First-principles data

Within ωB97M-V/SMD//B3LYP-D4 with no outer waters, aqueous [VO(C3H2O4)(H2O)3] (distorted octahedral, doublet, ligand bound by 2 carboxyl O; ligand, in any protonation state: malonate) is found to have a minimum Wiberg bond order between V and a carboxyl O of the ligand of 0.48, a highest V–O(carboxyl) Wiberg bond order of 0.49, a V–oxo Wiberg bond index of 2.07, a lowest V–OH2 Wiberg bond index of 0.14 and a WBI_max(V–OH₂) of 0.29.